Computed values

DFT-HSE06 gives Cs$_2$TlAs (space group P2$_1$/m, #11) a cell volume per atom of 42.5 Å^3/atom.
rev-vdW-DF2 gives Hg$_\text{Ag}$ in stannite Ag$_2$CdGeSe$_4$ (1 in 8) (remark: doubtful: it includes the strain energy of another functional's geometry) a substitution energy E$_{sub}$ of 0.35 eV.
DFT-r2SCAN gives V$_\text{Te}^{0}$ in a sheet of WSTe (48-atom cell, from the pure elements) a ΔE$_f$ of 1.59 eV.
DFT-HSE06 predicts that Al$_\text{As}^{0}$ (site 6 of 7) in Ga$_3$Al$_5$As$_7$Sb (space group Cm, #8) (32-atom cell, from the pure elements) (remark: doubtful: it includes the strain energy of another functional's geometry) has a ΔE$_f$ of 4.10 eV.
EV93 predicts that Nb$_\text{Hf}$ in ScHf$_2$Co$_4$Si$_4$ (space group C2/m, #12) (1 in 6) has a D(E) averaged from about 0.4 eV below to about 0.4 eV above E$_F$ of 0.633 states/eV per atom.
GAM predicts that Ti$_3$Rh$_6$FeCo$_2$ (space group C2/m, #12) (remark: not the ground state; doubtful: it relaxed to a cell whose proportions differ from the given one's by over 8%) has a cell volume per atom of 14.0 Å^3/atom.
DFT-PBEsol predicts that BaSrUNiO$_6$ (space group F$\bar{4}$3m, #216) has a Debye temperature derived from elastic moduli of 371.7 K.
DFT-PBEsol gives a (1 1 0) slab of Pb$_7$S$_3$Se$_4$ (space group C2/m, #12) (8.3 Å film) a surface energy of 0.42 J/m2.
DFT-HSE06 predicts that TiCu$_3$ (space group P6$_3$/mmc, #194) has a calculated bandgap energy of 0.00 eV.
SevenNet-l3i5 (machine-learned potential) predicts that Cd$_2$Sn$_4$Se$_5$S (space group Cmmm, #65) (remark: doubtful: it includes the strain energy of another functional's geometry) has an excess enthalpy over a mechanical mixture of I4/mmm CdSn$_2$S$_3$ and I4/mmm CdSn$_2$Se$_3$ of 1.291 meV atom⁻¹.
DFT-PBEsol predicts that a (1 0 0) slab of YCo$_2$Ga$_2$ (space group P4/nmm, #129) (8.1 Å film) has a vacuum work function of 4.05 eV.
PBEsol+DMFT gives Cu$_2$MoSe$_4$ (space group P$\bar{4}$2m, #111) a calculated bandgap energy of 0.83 eV.
MACE-MPA-0 (machine-learned potential) gives Pb$_\text{Lu}$ in LiLuC$_2$O$_6$ (space group R$\bar{3}$, #148) (1 in 4) a substitution energy E$_{sub}$ of 6.77 eV.
DFT-r2SCAN predicts that LiNbOsSn (space group F$\bar{4}$3m, #216) has an average electron effective mass of 0.38 m0.
DFT-PBEsol predicts that Ag$_6$InAl (space group P4/mmm, #123) has a D(E) averaged from about 0.4 eV below to about 0.4 eV above E$_F$ of 0.302 states/eV per atom.
AM05 predicts that RbKH2I4 (space group I422) has an enthalpy of formation of -0.82 eV atom⁻¹.